Calculated properties

| Crystal | Space group | System | Method | Average distance between the defect Si atom and 4 neighboring N atoms [Å] | net μ_spin [Bohr magnetons] |
|---|---|---|---|---|---|
| wurtzite AlN | P63mc | Mg on Al's site next to Si on Al's site, charge 0, C1 symmetry | DFT-r2SCAN | 1.774 | 0 |